First-principles data

transition-state theory on rev-vdW-DF2//r2SCAN+rVV10 run on clean (110) facet of W, (cyclopentadienyl)trimethoxohafnium adsorbed on a full inhibitor layer of acetic acid (bound by AcOH → C2H3O2* + ½ H2; 7.4 per nm²), less one molecule per cell,, in-plane cell area 1.48 nm², pressure of the gas 10 Pa (remark: not checked against measurements; with estimated vibrations) finished: log10 of the equilibrium fractional coverage by the intact molecule, ignoring reactions (250 °C) = -11.6